NbRu₂Co (P4/mmm) was studied in DFT (PBEsol), where its bulk resistivity × MFP, directional mean equals 5.628 10⁻¹⁶ Ω m², its basal-plane ρλ equals 5.506 10⁻¹⁶ Ω m², its ρ × λ parallel to the c axis equals 5.891 10⁻¹⁶ Ω m², its Poisson's ratio (Hill) equals 0.296, its isotropic aggregate VP equals 6.500 km/s and its shear sound speed (polycrystalline) equals 3.496 km/s.
Within DFT (PBE), TiVC₂ (P4/mmm) is found to have a bulk resistivity × MFP, directional mean of 9.550 10⁻¹⁶ Ω m², a basal-plane ρλ of 10.40 10⁻¹⁶ Ω m², a ρ × λ parallel to the c axis of 8.204 10⁻¹⁶ Ω m², a Poisson's ratio (Hill) of 0.208, an isotropic aggregate VP of 10.07 km/s and a shear sound speed (polycrystalline) of 6.116 km/s.
Co2RhAl3 (P4/mmm) was studied in DFT (PBE), where its bulk resistivity × MFP, directional mean equals 18.27 10⁻¹⁶ Ω m², its basal-plane ρλ equals 15.25 10⁻¹⁶ Ω m² and its ρ × λ parallel to the c axis equals 30.29 10⁻¹⁶ Ω m².
MnFeCoNi (P3m1) was studied in DFT (PBEsol), where its bulk resistivity × MFP, directional mean equals 5.854 10⁻¹⁶ Ω m², its basal-plane ρλ equals 5.253 10⁻¹⁶ Ω m² and its ρ × λ parallel to the c axis equals 7.590 10⁻¹⁶ Ω m².
Au₂CuAl (I4̄m2) was studied in DFT (PBEsol), where its bulk resistivity × MFP, directional mean equals 12.03 10⁻¹⁶ Ω m², its basal-plane ρλ equals 10.68 10⁻¹⁶ Ω m², its ρ × λ parallel to the c axis equals 16.09 10⁻¹⁶ Ω m² and its Poisson's ratio (Hill) equals 0.408.
Within DFT (PBEsol), BaPtCd (P6̄m2) is found to have a bulk resistivity × MFP, directional mean of 24.62 10⁻¹⁶ Ω m², a basal-plane ρλ of 20.87 10⁻¹⁶ Ω m² and a Poisson's ratio (Hill) of 0.418.
FePd₃ (P4/mmm) (at the lattice parameters of FeCo₃) was studied in DFT (PBEsol), where its bulk resistivity × MFP, directional mean equals 4.663 10⁻¹⁶ Ω m², its basal-plane ρλ equals 4.152 10⁻¹⁶ Ω m² and its ρ × λ parallel to the c axis equals 6.189 10⁻¹⁶ Ω m².
Within DFT (PBE), ordered Hf₀.₅Zr₀.₅N (P4/mmm) is found to have a bulk resistivity × MFP, directional mean of 6.635 10⁻¹⁶ Ω m², a basal-plane ρλ of 6.637 10⁻¹⁶ Ω m², a ρ × λ parallel to the c axis of 6.632 10⁻¹⁶ Ω m², a Poisson's ratio (Hill) of 0.255, an isotropic aggregate VP of 6.675 km/s and a shear sound speed (polycrystalline) of 3.827 km/s.
NiCuAl (P3m1) was studied in DFT (PBEsol), where its bulk resistivity × MFP, directional mean equals 8.649 10⁻¹⁶ Ω m², its basal-plane ρλ equals 8.883 10⁻¹⁶ Ω m², its ρ × λ parallel to the c axis equals 8.216 10⁻¹⁶ Ω m², its Poisson's ratio (Hill) equals 0.328, its isotropic aggregate VP equals 5.774 km/s and its shear sound speed (polycrystalline) equals 2.923 km/s.
Within DFT (PBE), Ni₂CoPd (P6̄m2) is found to have a bulk resistivity × MFP, directional mean of 6.372 10⁻¹⁶ Ω m², a basal-plane ρλ of 5.301 10⁻¹⁶ Ω m² and a ρ × λ parallel to the c axis of 10.69 10⁻¹⁶ Ω m².